Tl3UF7 (space group Cm) by r2SCAN+U => electron density of states mass 22 m_e, effective density of conduction states at 300 K 2.6e+21 per cm³, distance to the next conduction band of its spin 0.06 eV, distance to the conduction bottom of the other spin 0.36 eV, hole density of states mass 15 m_e, effective density of valence states at 300 K 1.4e+21 per cm³
ZnMoF6 (space group C2/m) by r2SCAN+U => electron density of states mass 16 m_e, effective density of conduction states at 300 K 1.7e+21 per cm³, distance to the next conduction band of its spin 2.55 eV, distance to the conduction bottom of the other spin 1.10 eV, hole mass 4.8 m_e, hole density of states mass 2.8 m_e
ZnIn2Se3S (space group P1) by r2SCAN+rVV10 => electron density of states mass 0.16 m_e, effective density of conduction states at 300 K 1.7e+18 per cm³, distance to the next conduction band 1.41 eV, hole mass 0.71 m_e, hole density of states mass 1.4 m_e, effective density of valence states at 300 K 4.4e+19 per cm³
LiHoO2 (space group P2_1/c) by r2SCAN => electron density of states mass 0.47 m_e, effective density of conduction states at 300 K 8.1e+18 per cm³, distance to the next conduction band 1.24 eV, hole mass 1.6 m_e, hole density of states mass 5.6 m_e, effective density of valence states at 300 K 3.4e+20 per cm³
NaZnAlF6 (space group P-31c) by r2SCAN => electron density of states mass 0.59 m_e, effective density of conduction states at 300 K 1.1e+19 per cm³, distance to the next conduction band 1.09 eV, hole mass 21 m_e, hole density of states mass 32 m_e, effective density of valence states at 300 K 4.6e+21 per cm³
Cs4PbGe3Cl12 (space group Im-3m) by r2SCAN+rVV10 => electron density of states mass 0.97 m_e, effective density of conduction states at 300 K 2.4e+19 per cm³, distance to the next conduction band 0.00 eV, hole mass 0.12 m_e, hole density of states mass 0.12 m_e, effective density of valence states at 300 K 1e+18 per cm³
TbErCu2O4 (space group P-3m1) by r2SCAN => electron density of states mass 1.9 m_e, effective density of conduction states at 300 K 6.4e+19 per cm³, distance to the next conduction band 0.51 eV, hole mass 3.4 m_e, hole density of states mass 14 m_e, effective density of valence states at 300 K 1.2e+21 per cm³
NaAg2CrBr6 (space group R3) by r2SCAN+U+rVV10 => electron density of states mass 5.7 m_e, effective density of conduction states at 300 K 3.4e+20 per cm³, distance to the next conduction band of its spin 0.05 eV, distance to the conduction bottom of the other spin 1.51 eV, hole mass 3.9 m_e, hole density of states mass 9.7 m_e